First-principles data

When an S atom (bonded to H and C, and to Ga of the surface; donating an H bond to O) of intact adsorbed EtSH on bare (010) β-Ga2O3 (coverage 0.73 per nm²) is calculated with HSE06 ΔSCF on r2SCAN+rVV10 geometries (remark: not checked against measurements; the surface is metastable, as it has a lower form; at best metastable, as a reacted form is lower), the S 2p3/2 core-level shift (CLS) referenced to S bonded to H and C in gas-phase C2H5SH is 0.55 eV. When an S atom (bonded to H and C, and to Si of the surface) of intact adsorbed EtSH on clean Si0.5Ge0.5(100)-p(2×2) with buckled dimers (coverage 0.82 per nm²) is calculated with r2SCAN ΔSCF on r2SCAN+rVV10 geometries (remark: not checked against measurements; one random arrangement of the alloy), the S 2p3/2 core-level shift (CLS) referenced to S bonded to H and C in gas-phase C2H5SH is -0.06 eV, the initial-state part of the S 2p3/2 shift (relative to S bonded to H and C in gaseous EtSH) is 2.75 eV and the final-state (screening) part of the S 2p3/2 shift (relative to S bonded to H and C in gaseous EtSH) is -2.81 eV. When an S atom (in a molecule with no bond to the surface; bonded to H and C) of intact adsorbed PhSH on Ru(0001) fully covered with fcc-site H (coverage 0.99 per nm²) is calculated with PBEsol ΔSCF on r2SCAN+rVV10 geometries (remark: not checked against measurements; a charge-transfer final state, so the main line may lie higher), the core-level S 2p3/2 binding-energy shift (relative to S bonded to H and C in gaseous PhSH, after adding the adsorbate-free surface's work function) is -1.10 eV.